DFT results

formula  case  theory  remark  result
MoO2Br2* → MoO2Br* + Br* on Cl-precovered, Si-terminated Mo3Si(110) (7.4 Cl/nm²)  simulation cell of 1.35 nm² in the surface plane  RPBE//rev-vdW-DF2  the layer rearranges into a higher form than its reference, and a lower one may exist; the barrier may be far too high, as the top wasn't joined to the reactant; no saddle, as the path falls straight to the products  barrier along the proposed path, relative to the adsorbed reactant 1.89 eV; highest energy on the proposed pathway, relative to the vapor-phase reactant 1.95 eV
cleavage of AlBrI3* into AlBrI2* + I* on a D0₂₃ ZrAl3(110) slab terminated by Al  -  RPBE//rev-vdW-DF2  no saddle, as the path falls straight to the products  barrier along the proposed path, relative to the adsorbed reactant 0.40 eV
the reaction AlH(CH3)2* → AlH(CH3)* + CH3* on Al/Rh-terminated RhAl(110) precovered with 5.9 Cl per nm²  1.01 nm² cell  r2SCAN+rVV10//rev-vdW-DF2  the same calculation in rev-vdW-DF2 missed its lab check on clean surfaces' barriers; a bond is so stretched that an adsorbate may be little more than its pieces; the layer rearranges into a higher form than its reference, and a lower one may exist; it may split as it lands; no saddle, and the path may rise further  barrier along the proposed path, relative to the adsorbed reactant 0.41 eV
splitting of surface-bound Ta(HCl)NCl4 into surface-bound TaNCl4 and HCl on the nitrogen-terminated (10-11) face of the epsilon phase of TaN  -  optB88-vdW//rev-vdW-DF2  the same calculation in rev-vdW-DF2 missed its lab check; no saddle, as the path falls straight to the products; a reactant or product has no intact minimum; further bonds break past the saddle  barrier along the proposed path, relative to the adsorbed reactant 0.20 eV
the reaction AlCl3* → AlCl2* + Cl* on Mo(110)  -  optB88-vdW//rev-vdW-DF2  the same calculation in rev-vdW-DF2 missed its lab check; it probably has a faster way to split; no saddle, as the path falls straight to the products; further bonds break past the saddle  barrier along the proposed path, relative to the adsorbed reactant 0.20 eV; highest energy on the proposed pathway, relative to the vapor-phase reactant -2.23 eV
the reaction TaCl5* → TaCl4* + Cl* on Si-terminated TaSi2(10-12) precovered with 3.9 N(CH3)2 per nm²  1.53 nm² cell  RPBE//rev-vdW-DF2  the layer rearranges into a higher form than its reference, and a lower one may exist; the barrier may be far too high, as the top wasn't joined to the reactant; no saddle, as the path falls straight to the products; the reactant is unbound in this method, so this means little  barrier along the proposed path, relative to the adsorbed reactant 3.44 eV
Ni(CO)4* → Ni(CO)3* + CO* step on a mixed Ni/Si-terminated NiSi(111) slab carrying 5.2 co-adsorbed Cl per nm²  simulation cell of 1.16 nm² in the surface plane  optB88-vdW//rev-vdW-DF2  the same calculation in rev-vdW-DF2 missed its lab check on clean surfaces' barriers; an adsorbed state may be short-lived; the barrier may be far too high, as the path may not begin at the reactant's lowest pose; the layer rearranges into a higher form than its reference, and a lower one may exist; the search may have missed a lower arrangement of the layer; the barrier may be far too high, as the top wasn't joined to the reactant; no saddle, as the path falls straight to the products  barrier along the proposed path, relative to the adsorbed reactant 1.01 eV
SiIN(C(CH3)(NCH(CH3)2))(CH(CH3)2)* → iPr-amd* + SiI* on the Co/Si-terminated CoSi2(110) surface  iPr-amd: N,N'-diisopropylacetamidinate  RPBE//rev-vdW-DF2  no saddle, as the path falls straight to the products  barrier along the proposed path, relative to the adsorbed reactant 0.42 eV
reaction Hf(HN(CH3)2)(N(CH3)2)(NH2)(Cp)* → Hf(N(CH3)2)(NH2)(Cp)* + HN(CH3)2* on Hf/N-terminated HfN(100)  -  rev-vdW-DF2  this method missed its lab check; the barrier may be far too high, as the path may not begin at the reactant's lowest pose; no saddle, as the path falls straight to the products  barrier along the proposed path, relative to the adsorbed reactant 0.45 eV
chlorine transfer from SiCl2CH3* to the Sc/Si-terminated ScSi(010) surface (c < a < b axis convention) to give SiClCH3* and Cl*  -  optB88-vdW//rev-vdW-DF2  the same calculation in rev-vdW-DF2 missed its lab check; no saddle was found on the path; a reactant or product has no intact minimum; further bonds break past the saddle  barrier along the proposed path, relative to the adsorbed reactant 0.00 eV
AlI3* dissociating to AlI2* + I* on Al/Ni-terminated NiAl(110) at 1.2 iPr-amd/nm²  1.64 nm² cell, iPr-amd: N,N'-diisopropylacetamidinate  rev-vdW-DF2  this method missed its lab check on clean surfaces' barriers; a bond is so stretched that an adsorbate may be little more than its pieces; an adsorbed state may be short-lived; it may split as it lands; no saddle was found on the path; the top lies below the separated reactants or products  barrier along the proposed path, relative to the adsorbed reactant -0.02 eV
adsorbed Al(C2H5)2I splitting into adsorbed Al(C2H5)I and C2H5 on θ-CuAl2(101) (Al/Cu-terminated)  -  r2SCAN+rVV10//rev-vdW-DF2  the same calculation in rev-vdW-DF2 missed its lab check; a bond is so stretched that an adsorbate may be little more than its pieces; the barrier may be far too high, as the path may not begin at the reactant's lowest pose; no saddle was found on the path  barrier along the proposed path, relative to the adsorbed reactant 0.57 eV